Computed values

[PBEsol] dimerized Si(100) slab (2×1 reconstruction, one terminal Cl per dimer atom), band of the Si-Cl stretch of Cl bonded to Si (mixed with the motion of the slab's own bonds; the higher in wavenumber of 2 such; one mode per cell), in-plane cell area of 1.2 nm²: harmonic frequency = 578 1/cm
[PBEsol at r2SCAN's lattice] quartz (SiO2) (space group P3_221), Si monovacancy paired with F substituting for O, charge -3, C1 symmetry, local vibrational mode: the only one found about its light atoms, mainly a stretch of Si-F, in a phonon gap (remark: its lab check passed, but had no case like this; further local modes may be missing): harmonic vibrational frequency = 943 1/cm